Simulation summary

Ga1 N3 Y4 in P6_3/mmc, No. 194, (21-30) facet by r2SCAN+rVV10 => work function Φ 2.4 eV
Ni2FeO2(BO3) ludwigite by r2SCAN+U => K0 191 GPa
Br3 Cs1 Sr1 in Pnma, No. 62, (100) facet by r2SCAN+rVV10 => surface energy 0.3 J/m^2
C1 Hf3 P1 in Cmcm, No. 63, (130) facet by r2SCAN => r2SCAN-calculated hydrogen adsorption energy ΔE_H -1.495 eV
H1 Se1 Ta1 in P-3m1, No. 164 by rev-vdW-DF2 => ΔEf -0.5 eV/atom
BaMg2O3 in Immm by r2SCAN => D_calc 4.90 g/cm³, cohesive energy (E_coh) 5.19 eV/atom
Ga3 N3 O1 Zn1 in P1, No. 1 by derived from a search for surface states (r2SCAN) (remark: may differ on a face or cut of like energy) => fraction of the bulk semilocal band gap retained at the surface 86 %
Ti4Ga2AlGe5 in I-4m2, interstitial C by r2SCAN => Eb of one added C atom -0.76 eV, relaxation volume of one C interstitial 8.3 Å³, net spin moment change of the simulation cell after inserting one carbon atom 0.00 μB
Ba2ScPaO6 in Fm-3m, (210) surface by r2SCAN => surface energy 1.2 J/m^2
As1 In1 Mg2 N4 in Pmn2_1, No. 31 by r2SCAN => D_calc 4.79 g/cm³, signed distance to the hull of all other phases (positive above) -12 meV/atom, cohesive energy (E_coh) 4.01 eV/atom
telluronevskite (Bi3TeSe2) by r2SCAN+D4 => D_calc 7.90 g/cm³, signed distance to the hull of all other phases (positive above) 3 meV/atom, DOS(EF) 0.05 per eV per atom
Mo3Te4 in R-3 by r2SCAN+rVV10 => equilibrium crystal shape (ECS) elongation 1, flatness of the equilibrium crystal shape 1.04, ⟨γ⟩_Wulff 0.471 J/m^2, formation energy ΔEf for a 5 nm crystallite -0.188 eV/atom
ilmenite-type ZnGeO3 by r2SCAN => me* 0.25 m_0
Al4 P6 S18 in C2, No. 5 by HSE06 => computed band gap Eg 3.2 eV
Ru63 Sn1 in Fmm2, No. 42, element: Sn by r2SCAN => range of ¹¹⁹Sn Mössbauer isomer shifts across sites 0.00 mm/s, ¹¹⁹Sn quadrupole splitting 0.21 mm/s
half-Heusler LiGaSn by r2SCAN => atomic volume 21 Å³ per atom
Bi3 Cu1 Zr5 in P6_3/mcm, No. 193 by r2SCAN => shear modulus μ 63 GPa, elastic modulus (E) 160 GPa
Cs2 O3 Zr1 in Cmcm, No. 63 by r2SCAN+rVV10 => D_calc 5.27 g/cm³, signed distance to the hull of all other phases (positive above) -82 meV/atom, cohesive energy (E_coh) 5.41 eV/atom [expt.: density = 5.2 g/cm³ (orthorhombic, theoretical (X-ray) density)]
Ca1 Sn1 Sr1 in Pnma, No. 62, neutral Vac_Ca defect by r2SCAN (remark: unsure) => change in net magnetic moment per vacancy 0.00 μB
Mo1 Ru1 V2 in Fm-3m, No. 225 by r2SCAN => surface energy for the energetically favored orientation and termination 2.83 J/m^2, work function ϕ of the energetically favoured termination of the easiest-to-form crystal face 4.72 eV
Cu1 Rh1 Zr2 in P2_1/m, No. 11 by r2SCAN => shear modulus μ 40 GPa, elastic modulus (E) 109 GPa
Ni1 Si31 Y16 in Fmm2, No. 42, no spin by r2SCAN => ΔEf -0.6 eV/atom
Al31 Ge16 Sb1 Te16 in P2, No. 3 by HSEsol => net spin moment 0.0 μB per atom
As3 Mg2 P1 Sn2 in C2, No. 5, Fe_i defect by r2SCAN+rVV10 (remark: may include the filling of a band) => Eb of one added Fe atom -2.35 eV
K2 O11 Ta4 in R-3c, No. 167 by r2SCAN => atomic volume 12 Å³ per atom
Ge3 Hf3 Mo2 in P6_3/mcm, No. 193 by r2SCAN => net spin moment 0.0 μB per atom
Ge3 La1 V1 in P6_3/mmc, No. 194 by r2SCAN+rVV10 => ΔEf -0.7 eV/atom
Co1 P1 Zr2 in P2_1/m, No. 11 by r2SCAN+rVV10 => K0 153 GPa
Ir1 Mn1 Si1 in Pnma, No. 62, (100) facet by r2SCAN => work function Φ 3.8 eV
full-Heusler Fe2VGa by r2SCAN => atomic volume 12 Å³ per atom
K3 O8 V3 in P-3m1, No. 164, (0001) facet by r2SCAN+rVV10 => VBM depth below vacuum 4.1 eV
NdB in R-3m by r2SCAN+D4 => E_exfol 92.9 meV Å⁻², E_exf (no vdW term) 83.51 meV Å⁻²